First-principles data

CaNiH3 in Pm-3m by r2SCAN → r2SCAN square-wire resistivity ρ (w = 8 nm, T = 300 K) 5.9 μΩ-cm
Zn2Ni3Ca in P6/mmm, no. 191 by r2SCAN → formation energy from the elements -0.25 eV/atom
Th2AsO5F in P-1, no. 2 by r²SCAN+rVV10 → low-frequency dielectric constant 12.8
lithium thioindate in P-4m2, no. 115 by DD-r²SCANH with spin-orbit coupling → smallest vertical gap relative to the band gap Eg, both from DD-r2SCANH 0.00 eV
sulvanite-type copper vanadium telluride by r2SCAN → high-frequency relative permittivity 10.11, lowest optical phonon frequency ω_opt(Γ) 64 1/cm, highest Γ-point phonon frequency including LO–TO splitting 294 1/cm, Pekar factor 1/ε∞ − 1/ε_0 0.0068
ThBiTe in P4/nmm, no. 129 by vdW-DF-cx → magnetization M 0.00 μ_B/atom
BiTeBr in P3m1 by HSE06 → theoretical E_gap 1.71 eV [expt.: band gap = 0.47 eV (295 K, indirect, absorption edge)]
Mg2ZnTe in Fm-3m by r²SCAN+rVV10 → formation energy from the elements -0.01 eV/atom
InBaTlF6 in F-43m, no. 216 by HSE06 (remark: without LO-TO splitting) → highest optical phonon frequency at Γ 512 1/cm
diselenium dibromide in P21/c, no. 14 by r²SCAN+D4 → mass density 4.05 g cm⁻³, ΔE vs. competing phases 5 meV/atom
Ba4Hf3PoO12 in I4/m by r²SCAN, averaged at 300 K → avg. mh* 0.68 m_e
NaCu3O2 in Ibam by r2SCAN → theoretical Kane energy EP of the lowest direct interband transition 0.12 eV
Li3RhH4 in Cmcm by r2SCAN → formation energy from the elements -0.47 eV/atom
CaMgAsH in P3m1 by r²SCAN, of the electrons alone, at long wavelengths → refr. index 2.640, linear birefringence 0.061
K2Sr(SO4)2 in R-3m by r2SCAN → average volume per atom 13.8 Å³/atom
In8CdNi2 in Cmmm, no. 65 by r2SCAN → flat-surface absorptance averaged over the solar spectrum 34 %, plasmonic quality factor −ε1/ε2 at 633 nm 0.45, reflectance at 633 nm 67 %, visible light transmittance of a film 10 nm thick 17 %, polarization contrast in reflectance at 633 nm 13 points, imaginary part of the interband dielectric function averaged over 800–2500 nm 42.8
NaAlH4 in I41/a, (114) surface by r2SCAN → surface energy γ 0.25 J m-2
CaCo2Si2 in I4/mmm by r2SCAN → bandwidth of hyperbolic dispersion 0.00 eV, chroma in the L*a*b* color space 13, L* value 69, color coordinate a* 12, yellowness (b*) -4, lowest plasma energy Ep over electric-field directions 3.70 eV
K2SeF6 in P-3m1, no. 164 by an independent-particle absorption spectrum (r²SCAN, shifted to HSE06's gap) → birefringence value (Δn) at λ = 589 nm 0.026, index of refraction at 589 nm 1.66, theoretical absorption onset relative to the band gap 0.48 eV
SiO2 in P21/c by r²SCAN+rVV10 → mass density 2.47 g cm⁻³, cohesion energy 6.54 eV/atom [expt.: SiO2 (hexagonal): density = 2650 kg/m³ (298 K); SiO2 (phase not stated): cohesive energy = 6.25 eV per atom (from heats of formation and atomization)]
copper(I) bromide-IV in P4/nmm, no. 129 by r²SCAN, averaged at 300 K → avg. mh* 1.58 m_e [expt.: CuBr (F-43m): hole mass = 1.4 m_e (weighted average)]
HfRb2Br6 in P-3m1, no. 164 by r²SCAN+rVV10 → theoretical E_gap 3.50 eV
RbSbBF7 in P213, no. 198, gap: HSE06, wavelength: 193, thickness: 500 by r2SCAN → theoretical Kane energy EP of the lowest direct interband transition 1.86 eV
Ga(NH2)F2 in Imm2 by r²SCAN+rVV10 → average volume per atom 9.7 Å³/atom
ZnHgGeSe4 in I-4, no. 82 by r²SCAN+rVV10 → formation energy from the elements -0.44 eV/atom
RhAgCs2Cl6 in Fm-3m, no. 225 by r²SCAN+rVV10 → average volume per atom 25.7 Å³/atom
LiNiN in Pmc21 by r2SCAN → maximum local moment m_max 0.83 μB, saturation magnetization 0.00 T, magnetic energy difference ΔE = E_other − EFM (lowest-energy other order) -93 meV per magnetic atom
magnesium nitride in R-3c, no. 167 by r2SCAN → mass density 2.80 g cm⁻³, ΔE vs. competing phases 56 meV/atom, cohesion energy 3.81 eV/atom [expt.: Mg3N2 (Ia-3): cohesive energy = 439.58 kcal/mol (0 K); Mg3N2 (Mn2O3 type, Ia-3): density = 2.712 g/cm³]
sodium tungstate in C2/c, no. 15, gap: HSE06, wavelength: 278, thickness: 500 by r²SCAN+rVV10 with independent particles and HSE06's gap, where absorption reaches 1 per μm (remark: by direct transitions alone, 0.03 eV above the indirect gap) → optical absorption edge taken at α = 1 μm⁻¹ 5.50 eV
MoCa3O6 in P21/c, no. 14 by HSE06 → high-frequency relative permittivity 4.06, lowest optical phonon frequency ω_opt(Γ) 79 1/cm, highest Γ-point phonon frequency including LO–TO splitting 804 1/cm
RbScP2O7 in R3m by PBEsol → magnetization M 0.00 μ_B/atom
IrRbS2 in R-3m, no. 166 by r2SCAN → formation energy from the elements -0.84 eV/atom